{"compound": "hexagonal titanium diboride", "space_group": "No. 191", "system": "Ir dissolved, element-rich limits at μ_i = μ_i(pure element) or where a vacancy formation energy reaches zero, other compounds neglected", "method": "RPBE on r²SCAN geometries", "remark": "the same calculation in r2SCAN missed its lab check; may not be converged with the cell's size; this route is in doubt", "equilibrium activation energy of diffusion by Ti vacancies, from its most stable site (Ti-rich) [eV]": 9.79, "equilibrium activation energy of diffusion by Ti vacancies, from its most stable site (B-rich) [eV]": 6.30}
{"compound": "cubic RuTi", "space_group": "No. 221", "system": "Sb dissolved, element-rich limits at μ_i = μ_i(pure element) or where a vacancy formation energy reaches zero, other compounds neglected", "method": "r2SCAN meta-GGA", "remark": "this method missed its lab check", "equilibrium activation energy of diffusion by Ti vacancies, from its most stable site (Ru-rich) [eV]": 4.63, "equilibrium activation energy of diffusion by Ti vacancies, from its most stable site (Ti-rich) [eV]": 6.77}